Computed values

Cu at the coincidence interface of Ir(111) with two sheets of graphene, one solute atom per 0.83 nm², matched at 13:16 surface cells, rotated by 13.9°, graphene strained by -0.5% and -0.5%
functional: RPBE+D4
remark: not checked against measurements; an idealized interface, with no sites tried inside the graphene
segregation energy at the preferred site with respect to the substitutional position in bulk Ir (negative = exothermic): -0.48 eV

α-gallium(III) oxide (space group R-3c), Ga-site Ni (NiGa), charge state -1, 2 unpaired electrons, free-carrier scattering neglected, directionally averaged
functional: r2SCAN + T-matrix and Boltzmann transport
remark: this method missed its lab check on dopants that give free carriers; the defect's scattering is probably a little low; leaves out scattering by the defect's spin or reorientation
kL (300 K, defect conc. 1e17 cm⁻³): 16.3 W/(m·K)
κ_lat(300 K) at a defect concentration of 1×10¹⁸ cm⁻³: 16.3 W/(m·K)
lattice heat conductivity for 1 × 10¹⁹ defects per cubic centimeter at 300 K: 16.3 W/(m·K)
lattice thermal conductivity κL (300 K, 1e20 defects/cm³): 16.1 W/(m·K)
lattice thermal conductivity at 300 K for a defect concentration of 1 × 10²¹ cm⁻³: 14.3 W/(m·K)

vertically stacked bilayer of SnSSe over SnS2 (SnSSe ordered Se-Sn-S from below) in AbC BcA stacking, site letters run upward, cations lowercase and anions uppercase, layers constrained to equal in-plane lattice constants
functional: HSE06 on r2SCAN+rVV10 geometries
remark: not checked against measurements
theoretical band gap: 1.34 eV

zircon-type hafnium silicate, Si-site Bi (BiSi)
functional: HSE06
remark: spin-orbit coupling matters here, and is left out; a charge may not be stable; the carriers may be the host's own; the host's gap may be too narrow; this method missed its lab check
(-3/-4) level relative to the valence band maximum: 6.64 eV
(-3/-4) level's depth below the conduction band minimum: 0.60 eV

hexagonal lanthana, La-site Mn (MnLa), charge +1, spin 3/2, about Cs symmetry, nucleus: La with 7 O at 2.36 to 2.70 Å, 3.95 Å from the atom with the most spin, mean of 2 alike
functional: DD-PBE0 on HSE06 geometries
remark: this charge is never the stable one
∫(ρ↑ − ρ↓) dV over the atom's Voronoi cell: 0.000 electrons

ordered Hf0.5Zr0.5O2 (space group Pc), Hf-site Mn (MnHf), polar orthorhombic phase, Hf and Zr in alternate (001) planes, charge +1, spin 2, about C1 symmetry, nucleus: O with 1 Mn at 1.97 Å, 1 Zr at 2.41 Å and 1 Hf at 2.51 Å, 1.97 Å from the atom with the most spin
functional: DD-PBE0 on HSE06 geometries
remark: a state with opposed spins is lower; the ground state is unsure
isotropic hyperfine parameter a for ¹⁷O: -11.3 MHz
electron–nuclear dipolar coupling constant T for ¹⁷O (A∥ = A_iso + 2T): -29.4 MHz
nuclear quadrupole coupling constant of ¹⁷O: -11.7 MHz
∫(ρ↑ − ρ↓) dV over the atom's Voronoi cell: 0.785 electrons

zinc oxide, Li-Ag pair (Li_i–Ag_Zn), charge 0, atom: O with 3 Zn at 1.92 to 1.94 Å and 1 Ag at 2.16 Å, 2.2 Å from the defect
functional: r2SCAN ΔSCF
remark: such values missed their lab check
binding-energy shift of the O 1s photoemission peak from its position in the defect-free material: -0.56 eV
O 1s BE shift due to initial-state effects, relative to the perfect lattice: -0.41 eV
final-state term of the O 1s CLS (referenced to the defect-free bulk): -0.15 eV

HCN adsorbed on Ir(100)
functional: detailed balance with unit sticking on RPBE//rev-vdW-DF2
remark: the same calculation in rev-vdW-DF2 missed its lab check on binding energies
log10 of the desorption rate constant in s⁻¹ at 200 °C: 1.9
log10 of the desorption rate constant in s⁻¹ at 300 °C: 4.6
log10 of the desorption rate constant in s⁻¹ at 400 °C: 6.4